Computed values

Q: What does r2SCAN+rVV10//rev-vdW-DF2 give for formation of cyclo[C(CCH)CHCHCHCH]* and H* from cyclo[C(CHCH)CHCHCHCH]* on the Mo(110) facet (remark: the same calculation in rev-vdW-DF2 missed its lab check)?
A: The activation energy from the adsorbed reactant is 0.60 eV.

Q: What does rev-vdW-DF2 give for the decomposition of chemisorbed or physisorbed CH3NC to surface-bound CH2NC and H on Al/Rh-terminated RhAl(110) (remark: this method missed its lab check; the barrier may be too low, as DFT didn't follow the whole path)?
A: The activation energy from the adsorbed reactant is 1.40 eV.